Computed values

## tetragonal Pt5WZn4 [#123], (101) slab, 11.0 Å film
HSE03 results
remark: doubtful: it includes the strain energy of another functional's geometry
E_surf: 2.0 J/m2

## tetragonal NiPt4 [#87], (110) slab, 4.3 Å film
MEAM (force field) results
E_surf: 2.4 J/m2

## tetragonal AuRuTa [#107], (110) slab, 7.0 Å film
r²SCAN results
E_surf: 2.0 J/m2

## monoclinic NiPt3W [#15], (010) slab, 13.7 Å film
EAM (force field) results
E_surf: 2.7 J/m2

## rhombohedral Al3Pt4Sc [#166], (11-20) slab, 8.6 Å film
GGA-PBEsol results
E_surf: 1.6 J/m2

## cubic AgCs2F6Lu [#225], (110) slab, 6.4 Å film
GGA-PBEsol results
E_surf: 0.3 J/m2

## IrCo [P-3m1], (10-10) surface, 6.9 Å film
GGA-PBEsol results
E_surf: 2.7 J/m2

## hexagonal Au2Ga2Sb [#194], (0001) slab, 6.4 Å film
HSE06 results
remark: doubtful: it includes the strain energy of another functional's geometry
E_surf: 0.6 J/m2

## Li2BaGeO4 [I-42m], (100) surface, 13.4 Å film
GGA-PBEsol results
E_surf: 0.8 J/m2

## Ti2Si [P63/mmc], (11-20) surface, 8.8 Å film
mBEEF results
remark: doubtful: it includes the strain energy of another functional's geometry
E_surf: 1.9 J/m2

## rhombohedral NSc2Sn [#166], (11-20) slab, 9.8 Å film
r2SCAN+D3(BJ) results
E_surf: 1.8 J/m2

## RhCo [P4mm], (110) surface, 5.5 Å film
HSE06 results
remark: doubtful: it includes the strain energy of another functional's geometry
E_surf: 1.9 J/m2

## Y4Rh2Au [R-3m], (10-11) surface, 12.4 Å film
r²SCAN results
E_surf: 1.2 J/m2

## monoclinic Cs2F4H2Si [#12], (010) slab, 5.9 Å film
HSE06 results
remark: doubtful: it includes the strain energy of another functional's geometry
E_surf: 0.3 J/m2

## orthorhombic S2SnSr [#31], (100) slab, 10.4 Å film
WC results
remark: doubtful: it includes the strain energy of another functional's geometry
E_surf: 0.7 J/m2

## rhombohedral Mo4Ti [#166], (0001) slab, 13.6 Å film
LDA results
remark: doubtful: it includes the strain energy of another functional's geometry
E_surf: 3.3 J/m2